{"compound": "bare θ-TaN(0001), ending in Ta", "system": "C atom (in C3H7O; bonded to H, O and 2 C) of reacted iPrOH (split into C3H7O (on Ta) and H (on Ta)), adsorption density 1.12 nm⁻²", "method": "r2SCAN on r2SCAN+rVV10 geometries", "remark": "the surface is metastable, as it has a lower form; other products may be lower", "ground-state QTAIM charge of C [e]": 0.37, "q_Bader(C) with the core hole (hole charge included) [e]": -0.68, "adsorbate Bader electron gain in the core-hole state (overstates charge transfer)": 0.47}
{"compound": "(2×1)-reconstructed Si0.5Ge0.5(100) with each dimer atom capped by a single H", "system": "C atom (in C2H6Al; bonded to 3 H and Al; one of 2 alike) of the adsorbed product of the step Si-H* + AlMe3 → Si-AlMe2* + CH4, adsorption density 0.82 nm⁻²", "method": "r2SCAN on r2SCAN+rVV10 geometries", "remark": "one random arrangement of the alloy; the product may have lower forms", "ground-state QTAIM charge of C [e]": -0.77, "q_Bader(C) with the core hole (hole charge included) [e]": -1.39, "adsorbate Bader electron gain in the core-hole state (overstates charge transfer)": 0.24}
{"compound": "bare Cu(111)", "system": "C atom (in C6H18N3Sn; bonded to 3 H and N; one of 6 alike) of reacted Sn(NMe2)4 (split into C6H18N3Sn (on Cu) and C2H6N (on Cu)), coverage 0.67 per nm²", "method": "r2SCAN on r2SCAN+rVV10 geometries", "remark": "other products may be lower", "ground-state QTAIM charge of C [e]": 0.37, "q_Bader(C) with the core hole (hole charge included) [e]": -0.75, "adsorbate Bader electron gain in the core-hole state (overstates charge transfer)": 0.50, "initial-state C 1s CLS range over like atoms (max − min) [eV]": 0.37}
{"compound": "beta-Ga2O3 (010) (clean surface)", "system": "C atom (bonded to 3 H and Si; one of 3 alike) of intact adsorbed SiMe3(NMe2), adsorption density 0.73 nm⁻²", "method": "r2SCAN on r2SCAN+rVV10 geometries", "remark": "the surface is metastable, as it has a lower form", "ground-state QTAIM charge of C [e]": -0.80, "q_Bader(C) with the core hole (hole charge included) [e]": -1.44, "adsorbate Bader electron gain in the core-hole state (overstates charge transfer)": 0.10, "initial-state C 1s CLS range over like atoms (max − min) [eV]": 0.39}
{"compound": "clean TiN(100) surface", "system": "C atom (bonded to 3 H and Al; one of 2 alike) of intact adsorbed AlHMe2, adsorption density 0.86 nm⁻²", "method": "r2SCAN on r2SCAN+rVV10 geometries", "remark": "the hole is probably overscreened in this small cell", "q_Bader(C) with the core hole (hole charge included) [e]": -1.40, "adsorbate Bader electron gain in the core-hole state (overstates charge transfer)": 0.41}
{"compound": "hydroxylated anatase TiO2(001) surface (4.7 terminal OH/nm²)", "system": "C atom (in C7H20NSi, which has no bond to the surface; bonded to 3 H and C; 2.3 Å above the adsorbate-free surface's top heavy atom) of reacted SiMe3(NEt2) (turned into C7H20NSi (with H from the slab, with no bond to the surface)), adsorption density 0.78 nm⁻²", "method": "r2SCAN on r2SCAN+rVV10 geometries", "remark": "the real surface's full reconstruction is left out; other products may be lower", "ground-state QTAIM charge of C [e]": -0.04, "q_Bader(C) with the core hole (hole charge included) [e]": -1.14, "adsorbate Bader electron gain in the core-hole state (overstates charge transfer)": 0.07}
{"compound": "clean (-111) face of HfO2 in the monoclinic phase", "system": "C atom (in C3H9Si; bonded to 3 H and Si; one of 3 alike) of reacted SiMe3F (split into C3H9Si (on O) and F (on Hf)), adsorption density 0.76 nm⁻²", "method": "r2SCAN on r2SCAN+rVV10 geometries", "remark": "other products may be lower", "ground-state QTAIM charge of C [e]": -0.73, "q_Bader(C) with the core hole (hole charge included) [e]": -1.41, "adsorbate Bader electron gain in the core-hole state (overstates charge transfer)": 0.13, "initial-state C 1s CLS range over like atoms (max − min) [eV]": 0.39}
{"compound": "Ge(100)-(2×1) with one OH and one H coadsorbed on each dimer in a non-alternating arrangement along the row", "system": "C atom (in CHO; bonded to H and O, and to O of the surface) of reacted CO (turned into CHO2 (with OH from the slab, on Ge)), adsorption density 0.78 nm⁻²", "method": "r2SCAN on r2SCAN+rVV10 geometries", "remark": "other products may be lower", "ground-state QTAIM charge of C [e]": 1.62}
{"compound": "clean Ru(0001)", "system": "C atom (bonded to 3 H and N; one of 4 alike) of intact adsorbed Zr(NEtMe)4, adsorption density 0.63 nm⁻²", "method": "r2SCAN on r2SCAN+rVV10 geometries", "ground-state QTAIM charge of C [e]": 0.27, "q_Bader(C) with the core hole (hole charge included) [e]": -0.80, "adsorbate Bader electron gain in the core-hole state (overstates charge transfer)": 0.57, "initial-state C 1s CLS range over like atoms (max − min) [eV]": 0.32}
{"compound": "4H-SiC", "system": "substitutional scandium on the silicon site adjacent to substitutional oxygen on the carbon site, 4H polytype, charge +1, on the C site with 4 Si at 1.88 to 1.90 Å and the Si site with 4 C at 1.88 to 1.89 Å, atom: C with 3 Si at 1.83 Å and 1 Sc at 2.09 Å, 2.1 Å from the defect", "method": "r2SCAN", "C Bader charge q (ground state) [e]": -2.61, "shift in the QTAIM atomic charge of C from its value in the defect-free crystal [e]": 0.12}
{"compound": "clean Co(0001)", "system": "C atom (bonded to H and 2 C, and to Co of the surface; one of 2 alike) of intact adsorbed RuCp2, adsorption density 1.19 nm⁻²", "method": "r2SCAN on r2SCAN+rVV10 geometries", "remark": "partly dissociated, with a bond stretched by over 18%; at best metastable, as a reacted form is lower", "ground-state QTAIM charge of C [e]": -0.11, "q_Bader(C) with the core hole (hole charge included) [e]": -1.20, "adsorbate Bader electron gain in the core-hole state (overstates charge transfer)": 0.92, "initial-state C 1s CLS range over like atoms (max − min) [eV]": 0.32}
{"compound": "α-cristobalite SiO2(101) with 4.9 single silanols per nm²", "system": "C atom (in C12H14O3Y; bonded to H, 2 C and Y; one of 6 alike) of the adsorbed product of the step O-Y(MeCp)2* + O3 → O-Y(MeCp)(MeCpO3)* (earlier: Y(MeCp)3 binds at O-H and loses MeCp as MeCpH), coverage 0.61 per nm²", "method": "r2SCAN on r2SCAN+rVV10 geometries", "remark": "the product may have lower forms", "ground-state QTAIM charge of C [e]": -0.23, "q_Bader(C) with the core hole (hole charge included) [e]": -1.29, "adsorbate Bader electron gain in the core-hole state (overstates charge transfer)": 0.08, "initial-state C 1s CLS range over like atoms (max − min) [eV]": 0.29}
{"compound": "hydroxylated hexagonal La2O3(0001), with 10.0 OH per nm²", "system": "C atom (in C2H3O2; bonded to 3 H and C) of the adsorbed product of the step OH* + AcOH → OAc* + H2O, coverage 0.83 per nm²", "method": "r2SCAN on r2SCAN+rVV10 geometries", "remark": "one of several forms of this termination; the surface is metastable, as it has a lower form; the product may have lower forms; a little less sure, as it converged slowly", "q_Bader(C) with the core hole (hole charge included) [e]": -1.10, "adsorbate Bader electron gain in the core-hole state (overstates charge transfer)": 0.11}
{"compound": "hydroxylated (-111) surface of monoclinic ZrO2 with 4.5 bridging OH groups per nm²", "system": "C atom (bonded to O and Ru; one of 3 alike) of intact adsorbed tricarbonyl(1,3-cyclohexadiene)ruthenium, adsorption density 0.75 nm⁻²", "method": "r2SCAN on r2SCAN+rVV10 geometries", "ground-state QTAIM charge of C [e]": 0.95, "q_Bader(C) with the core hole (hole charge included) [e]": 0.41, "adsorbate Bader electron gain in the core-hole state (overstates charge transfer)": 0.11, "initial-state C 1s CLS range over like atoms (max − min) [eV]": 0.07}
{"compound": "clean AlN(10-10) surface", "system": "C atom (bonded to H and 2 C; C-C 1.39 to 1.41 Å; one of 2 alike) of adsorbed HfCp(NMe2)3 (with a ligand detached from its metal), adsorption density 0.59 nm⁻²", "method": "r2SCAN on r2SCAN+rVV10 geometries", "remark": "partly dissociated, with a bond stretched by over 18%; at best metastable, as a reacted form is lower", "ground-state QTAIM charge of C [e]": -0.10, "q_Bader(C) with the core hole (hole charge included) [e]": -1.22, "adsorbate Bader electron gain in the core-hole state (overstates charge transfer)": 0.22, "initial-state C 1s CLS range over like atoms (max − min) [eV]": 0.07}
{"compound": "beta-Si3N4 (0001) (clean surface)", "system": "C atom (bonded to 2 H, C and Al, and to Si of the surface) of intact adsorbed AlEt3, adsorption density 0.67 nm⁻²", "method": "r2SCAN on r2SCAN+rVV10 geometries", "remark": "the surface is metastable, as it has a lower form; at best metastable, as a reacted form is lower", "ground-state QTAIM charge of C [e]": -0.77, "q_Bader(C) with the core hole (hole charge included) [e]": -1.48, "adsorbate Bader electron gain in the core-hole state (overstates charge transfer)": 0.23}
{"compound": "Si(100)-(2×1) with one OH and one H coadsorbed on each dimer in a non-alternating arrangement along the row", "system": "C atom (in a molecule with no bond to the surface; bonded to 3 H and N; one of 3 alike) of intact adsorbed NMe3, adsorption density 0.85 nm⁻²", "method": "r2SCAN on r2SCAN+rVV10 geometries", "remark": "the surface is metastable, as it has a lower form", "ground-state QTAIM charge of C [e]": 0.30, "q_Bader(C) with the core hole (hole charge included) [e]": -0.81, "adsorbate Bader electron gain in the core-hole state (overstates charge transfer)": 0.08, "initial-state C 1s CLS range over like atoms (max − min) [eV]": 0.32}
{"compound": "OH/H2O-terminated GaN(0001) (3:1, one adsorbate on each top Ga atom)", "system": "C atom (in C5H16NSi, which has no bond to the surface; bonded to 3 H and Si; C-Si 1.85 Å; one of 2 alike) of reacted SiMe3(NMe2) (turned into C5H16NSi (with H from the slab, with no bond to the surface)), adsorption density 0.95 nm⁻²", "method": "r2SCAN on r2SCAN+rVV10 geometries", "remark": "the slab has an unscreened polarization field; the surface is metastable, as it has a lower form; other products may be lower", "ground-state QTAIM charge of C [e]": -0.82, "q_Bader(C) with the core hole (hole charge included) [e]": -1.45, "adsorbate Bader electron gain in the core-hole state (overstates charge transfer)": 0.07, "initial-state C 1s CLS range over like atoms (max − min) [eV]": 0.06}
{"compound": "bare NiSi(010), in the setting Pnma, whose b is the shortest axis", "system": "C atom (bonded to 2 H, C and S) of intact adsorbed BuSH, coverage 0.89 per nm²", "method": "r2SCAN on r2SCAN+rVV10 geometries", "remark": "the thin slab distorts; the surface is metastable, as it has a lower form; at best metastable, as a reacted form is lower", "ground-state QTAIM charge of C [e]": -0.10, "q_Bader(C) with the core hole (hole charge included) [e]": -1.06, "adsorbate Bader electron gain in the core-hole state (overstates charge transfer)": 0.51}
{"compound": "alpha-Al2O3", "space_group": "R-3c", "system": "C on Al's site next to Si on Al's site, charge 0, atom: C with 3 O at 1.50 Å and 1 Al at 2.10 Å, part of the defect", "method": "r2SCAN", "C Bader charge q (ground state) [e]": 0.83}
{"compound": "clean W(110)", "system": "C atom (in C2H6In; bonded to 3 H and In; one of 2 alike) of the adsorbed product of the step InMe3 → InMe2* + Me*, adsorption density 0.88 nm⁻²", "method": "r2SCAN on r2SCAN+rVV10 geometries", "remark": "the product may have lower forms", "ground-state QTAIM charge of C [e]": -0.38, "q_Bader(C) with the core hole (hole charge included) [e]": -1.18, "adsorbate Bader electron gain in the core-hole state (overstates charge transfer)": 0.63}